* InAl5SbAs5 (space group Pmm2): DFT-HSE06 calculated min. direct gap 1.401 eV, directionally averaged hole effective mass (harmonic mean) 0.366 m_0
* PtZr2S3Se3 (space group R3): DFT (LDA) calculated min. direct gap 0.999 eV
* C2N2S (space group Pbca), +2% biaxial strain in the (100) plane: DFT (LDA) calculated min. direct gap 3.571 eV
* stannite Cu2ZnGeS4: DFT-HSE06 calculated min. direct gap 1.688 eV, median ħω of optical transitions 6.394 eV; vs observed: band gap 2.25 eV (stannite, 300 K, direct)